HSE06 hybrid DFT run on PtSnGe [F-43m, no. 216] (remark: doubtful: it includes the strain energy of another functional's geometry) finished: energy of formation = -0.4 eV per atom
r²SCAN+rVV10 run on PbHgCu2S4 [I-42m, no. 121] finished: energy of formation = -0.3 eV per atom
vdW-DF2 run on PdTiP [P-62m, no. 189] finished: energy of formation = -0.6 eV per atom
AM05 run on Hg6Se4TeS [Cm, no. 8] (remark: doubtful: it includes the strain energy of another functional's geometry) finished: energy of formation = -0.2 eV per atom
DFT-LDA run on CuSi2P3 [Imm2] (remark: doubtful: it includes the strain energy of another functional's geometry) finished: energy of formation = -0.2 eV per atom
vdW-DF3-opt2 run on Mg2Na2PAs [P4mm, no. 99] (remark: doubtful: it includes the strain energy of another functional's geometry) finished: energy of formation = -0.6 eV per atom
MACE-MPA-0 (machine-learned potential) run on Pb3SnIn4 [C222, no. 21] finished: energy of formation = 0.0 eV per atom
r2SCAN meta-GGA run on BaPtAs2O8 [C2/m] finished: energy of formation = -1.6 eV per atom
HSE06 hybrid DFT run on Ga2InAs2Sb [Cm, no. 8] finished: energy of formation = -0.3 eV per atom
optB86b-vdW run on In4Al3P7 [R3m] (remark: doubtful: it includes the strain energy of another functional's geometry) finished: energy of formation = -0.4 eV per atom
HSE06 hybrid DFT run on ZnAuY2 [P4/mmm, no. 123] finished: energy of formation = -0.7 eV per atom
r2SCAN meta-GGA run on B4P2NSb [P-4m2] finished: energy of formation = 0.1 eV per atom
GGA-PBEsol run on InGaAl2Sb4 [Amm2] finished: energy of formation = -0.1 eV per atom
PET-OMat-S (machine-learned potential) run on CuTiHf [I4mm, no. 107] finished: energy of formation = -0.1 eV per atom
RPA@r²SCAN run on CsIrS2 [R3m] finished: energy of formation = -0.9 eV per atom
SevenNet-0 (machine-learned potential) run on titanium orthosilicate (TiSiO4) [I-4, no. 82] finished: energy of formation = -3.0 eV per atom